DFT results

Task: estimate the r2SCAN+rVV10 with HSE06 band edges result for Ca3SnO (110)/MgSe (100).
Answer: valence band step from the substrate to the film 3.26 eV and conduction band step from the substrate to the film 0.97 eV

Task: estimate the r2SCAN+rVV10 result for hexagonal CdS (0001)A on a V2MoO8 (010) substrate.
Answer: interfacial work of separation 0.50 J/m^2, shortest nearest-neighbour distance across the interface 2.41 angstrom and dipole potential step across the interface -1.52 eV

Q: What does r2SCAN+rVV10 with HSE06 band edges give for tetragonal GeO2 (110)/InP (110)?
A: The valence band step from the substrate to the film is -1.98 eV and the conduction band step from the substrate to the film is 0.39 eV.

Task: estimate the r2SCAN result for CaTl on amorphous HfO2 (remark: a learned potential made the glass; this method failed a lab check: effective work function on HfO₂).
Answer: effective gate work function φ_m,eff 3.277 eV